First-principles data

Si₂GeN₄ in P2₁/m, monoclinic (-2% uniaxial strain parallel to [100]) was studied in GFN1-xTB (tight binding), where its electron band mass equals 0.95 m0. Within r2SCAN meta-GGA, TaLaN₂O in Fmmm, orthorhombic (-2% uniaxial strain parallel to [010]) is found to have an electron band mass of 0.38 m0.